DFT results

* HfO2 [Pca21], Ta on Hf's site next to Zr on Hf's site: r2SCAN meta-GGA binding energy (positive if they attract) (Ta_Hf(+1) + Zr_Hf(0) → Ta_Hf–Zr_Hf(+1)) 0.02 eV, binding energy (positive if they attract) (Ta_Hf(0) + Zr_Hf(0) → Ta_Hf–Zr_Hf(0)) 0.02 eV, binding energy (positive if they attract) (Ta_Hf(-1) + Zr_Hf(0) → Ta_Hf–Zr_Hf(-1)) 0.04 eV
* alpha-quartz SiO$_{2}$, vacancy-F pair (VSi–FO): HSE06 hybrid DFT binding energy (positive if they attract) (Fermi level at the valence band's top) 3.02 eV, binding energy (positive if they attract) (Fermi level at mid-gap) 4.52 eV
* 2H-WSe$_{2}$ [No. 194], vacancy-Cl pair (VSe–ClSe): HSE06 hybrid DFT binding energy (positive if they attract) (Fermi level at the valence band's top) 0.14 eV, binding energy (positive if they attract) (Fermi level at mid-gap) 0.25 eV, binding energy (positive if they attract) (Fermi level at the conduction band's bottom) 0.72 eV, binding energy (positive if they attract) (between neutral defects) 0.77 eV
* cubic Y2O3 [Ia-3], N on O's site next to interstitial H: PBE0 (remark: the host may rearrange around N_O–H_i(+5); N_O–H_i(+5) may not be converged) binding energy (positive if they attract) (N_O(+4) + H_i(+1) → N_O–H_i(+5)) -1.10 eV
* beta-Si$_{3}$N$_{4}$, H-C pair (H$_{i}$–C$_{Si}$): HSE06 hybrid DFT (remark: C_Si(-4) can rearrange into a lower defect; some electrons of C_Si(-4) may be the host's own; C_Si(-4) may not be converged) binding energy (positive if they attract) (Fermi level at the conduction band's bottom) 0.57 eV
* zircon-type HfSiO$_{4}$, P-La pair (PSi–LaHf): HSE06 hybrid DFT (remark: La_Hf–P_Si(-4) has rearranged away from the named sites; some electrons of La_Hf–P_Si(-4) may be the host's own; La_Hf–P_Si(-4) may not be converged; some electrons of P_Si(-5) may be the host's own; P_Si(-5) may not be converged) binding energy (positive if they attract) (Fermi level at the conduction band's bottom) -1.21 eV
* α-Al2O3 [R-3c], Mg on Al's site next to a vacancy of Al: HSE06 hybrid DFT (remark: Mg_Al–v_Al(+1) can rearrange into a lower defect; the host may rearrange around Mg_Al–v_Al(+1); Mg_Al–v_Al can rearrange into a lower defect; v_Al(+2) can rearrange into a lower defect; the host may rearrange around v_Al(+2); v_Al can rearrange into a lower defect) binding energy (positive if they attract) (Mg_Al(-1) + v_Al(+2) → Mg_Al–v_Al(+1)) 1.02 eV
* HfZrO$_{4}$ [No. 7], Mg-Al pair (MgHf–AlZr), atomically ordered alloy: PBE0 (remark: the host may rearrange around Al_Zr–Mg_Hf(0); Al_Zr–Mg_Hf can rearrange into a lower defect; the host may rearrange around Mg_Hf(0)) binding energy (positive if they attract) (Al_Zr(0) + Mg_Hf(0) → Al_Zr–Mg_Hf(0)) 1.33 eV
* zircon-type ZrSiO$_{4}$, vacancy-vacancy pair (VSi–VO): PBE0 (remark: v_O–v_Si(+2) can rearrange into a lower defect; the host may rearrange around v_O–v_Si(+2); v_O–v_Si can rearrange into a lower defect; v_Si(0) can rearrange into a lower defect; the host may rearrange around v_Si(0); v_Si can rearrange into a lower defect) binding energy (positive if they attract) (v_O(+2) + v_Si(0) → v_O–v_Si(+2)) 3.17 eV
* ZnO, S-Ag pair (SO–AgZn): PBE0 binding energy (positive if they attract) (Ag_Zn(0) + S_O(0) → Ag_Zn–S_O(0)) 0.61 eV, binding energy (positive if they attract) (Ag_Zn(-1) + S_O(0) → Ag_Zn–S_O(-1)) 0.17 eV
* BN [No. 216], S-C pair (SN–CN): PBE0 binding energy (positive if they attract) (C_N(0) + S_N(+1) → C_N–S_N(+1)) 0.48 eV, binding energy (positive if they attract) (C_N(-1) + S_N(+1) → C_N–S_N(0)) 0.92 eV
* Si, Te-Sb pair (TeSi–SbSi): HSE06 hybrid DFT binding energy (positive if they attract) (Fermi level at the valence band's top) -1.03 eV, binding energy (positive if they attract) (Fermi level at mid-gap) -0.22 eV, binding energy (positive if they attract) (Fermi level at the conduction band's bottom) 0.47 eV, binding energy (positive if they attract) (between neutral defects) 0.47 eV
* baddeleyite (ZrO$_{2}$), F-Nb pair (F$_{i}$–Nb$_{Zr}$): HSE06 hybrid DFT (remark: Nb_Zr–F_i can rearrange into a lower defect; the host may rearrange around F_i(0); F_i can rearrange into a lower defect) binding energy (positive if they attract) (between neutral defects) 2.77 eV
* GaAs, vacancy-Mg pair (VAs–MgGa): HSE06 hybrid DFT (remark: v_As can rearrange into a lower defect) binding energy (positive if they attract) (Mg_Ga(-1) + v_As(+3) → Mg_Ga–v_As(+2)) 1.11 eV, binding energy (positive if they attract) (Mg_Ga(-1) + v_As(+1) → Mg_Ga–v_As(0)) 0.91 eV, binding energy (positive if they attract) (Mg_Ga(-1) + v_As(0) → Mg_Ga–v_As(-1)) 0.82 eV, binding energy (positive if they attract) (Mg_Ga(-1) + v_As(-1) → Mg_Ga–v_As(-2)) 0.36 eV
* Cu2O [Pn-3m], Mg on Cu's site next to a vacancy of Cu: HSE06 hybrid DFT (remark: the host may rearrange around Mg_Cu(-1)) binding energy (positive if they attract) (Fermi level at the conduction band's bottom) 1.60 eV
* InGaZnO$_{4}$ [No. 10], W-Li pair (WIn–LiZn), atomically ordered alloy: HSE06 hybrid DFT binding energy (positive if they attract) (Fermi level at the conduction band's bottom) 0.37 eV, binding energy (positive if they attract) (between neutral defects) 2.76 eV
* monoclinic Ga$_{2}$O$_{3}$, N-Li pair (NO–LiGa): HSE06 hybrid DFT binding energy (positive if they attract) (Li_Ga(+1) + N_O(+2) → Li_Ga–N_O(+3)) 4.24 eV, binding energy (positive if they attract) (Li_Ga(0) + N_O(+2) → Li_Ga–N_O(+2)) 3.44 eV, binding energy (positive if they attract) (Li_Ga(0) + N_O(+1) → Li_Ga–N_O(+1)) 2.63 eV, binding energy (positive if they attract) (Li_Ga(-1) + N_O(+1) → Li_Ga–N_O(0)) 1.70 eV, binding energy (positive if they attract) (Li_Ga(-2) + N_O(0) → Li_Ga–N_O(-2)) -0.26 eV, binding energy (positive if they attract) (Li_Ga(-2) + N_O(-1) → Li_Ga–N_O(-3)) -1.57 eV
* 4H-SiC, Cl-C pair (ClC–CSi): HSE06 hybrid DFT (remark: C_Si–Cl_C can rearrange into a lower defect) binding energy (positive if they attract) (Fermi level at the valence band's top) 1.54 eV, binding energy (positive if they attract) (Fermi level at mid-gap) 2.20 eV, binding energy (positive if they attract) (between neutral defects) 2.53 eV
* GaN, Be-Be pair (Be$_{i}$–Be$_{Ga}$): HSE06 hybrid DFT binding energy (positive if they attract) (Be_Ga(-1) + Be_i(+2) → Be_Ga–Be_i(+1)) 1.98 eV
* alpha-quartz GeO$_{2}$ [No. 152], Hf-Al pair (HfGe–AlGe): PBE0 binding energy (positive if they attract) (Al_Ge(0) + Hf_Ge(0) → Al_Ge–Hf_Ge(0)) 0.13 eV, binding energy (positive if they attract) (Al_Ge(-1) + Hf_Ge(0) → Al_Ge–Hf_Ge(-1)) -0.12 eV
* bixbyite In$_{2}$O$_{3}$, vacancy-Mg pair (VIn–MgIn): r2SCAN meta-GGA (remark: the host may rearrange around Mg_In–v_In(+1); the host may rearrange around v_In(+1)) binding energy (positive if they attract) (Mg_In(0) + v_In(+1) → Mg_In–v_In(+1)) 0.95 eV
* 2H-WS$_{2}$ [No. 194], O-C pair (OS–CS): HSE06 hybrid DFT binding energy (positive if they attract) (C_S(-2) + O_S(0) → C_S–O_S(-2)) -0.07 eV
* diamond-cubic Ge [Fd-3m], C on Ge's site next to Sn on Ge's site: HSE06 hybrid DFT binding energy (positive if they attract) (Fermi level at the valence band's top) 0.32 eV, binding energy (positive if they attract) (Fermi level at mid-gap) 0.32 eV, binding energy (positive if they attract) (Fermi level at the conduction band's bottom) 0.32 eV, binding energy (positive if they attract) (between neutral defects) 0.32 eV
* InP, vacancy-Se pair (VIn–SeP): HSE06 hybrid DFT (remark: Se_P–v_In(+1) can rearrange into a lower defect; Se_P–v_In can rearrange into a lower defect; v_In(0) can rearrange into a lower defect; the host may rearrange around v_In(0); v_In can rearrange into a lower defect) binding energy (positive if they attract) (Fermi level at the valence band's top) 0.45 eV
* zinc-blende SiGe [F-43m], vacancy of Ge next to a vacancy of Si, an ordered alloy: HSE06 hybrid DFT (remark: v_Ge–v_Si(0) can rearrange into a lower defect; v_Ge–v_Si can rearrange into a lower defect; v_Ge(0) can rearrange into a lower defect) binding energy (positive if they attract) (v_Ge(0) + v_Si(0) → v_Ge–v_Si(0)) 1.94 eV
* rutile SnO$_{2}$, Ga-Al pair (GaSn–AlSn): HSE06 hybrid DFT (remark: the host may rearrange around Al_Sn–Ga_Sn(+1); a lower state of Al_Sn–Ga_Sn(+1) may be missing) binding energy (positive if they attract) (Al_Sn(0) + Ga_Sn(+1) → Al_Sn–Ga_Sn(+1)) 1.18 eV